formula  symmetry  functional  shear modulus [GPa]  Young's modulus [GPa]
Y3ThBi4  Cmmm, orthorhombic  r2SCAN+rVV10  37  94
hexagonal FeGe  -  r2SCAN meta-GGA  65  165
LaHg2Bi  P4/mmm  r2SCAN meta-GGA  21  55
HfNbP  Pnma, orthorhombic  r2SCAN meta-GGA  108  272
Ni2Mn3O8  C2/m, monoclinic  r2SCAN+U  81  207
Nd2GeBr2  P-3m1, trigonal  r2SCAN+rVV10  16  41
NdRh2Al10  Cmcm, orthorhombic  r2SCAN meta-GGA  76  188
Ag5Au3  Cmmm, orthorhombic  r2SCAN meta-GGA  29  80
Sr2IrO3  Immm  r2SCAN meta-GGA  68  172
Li2In5  C2/m, monoclinic  r2SCAN meta-GGA  15  39
Sc5PS4  Immm, orthorhombic  r2SCAN meta-GGA  63  158
Sn3WO6  P63, hexagonal  r2SCAN+rVV10  15  40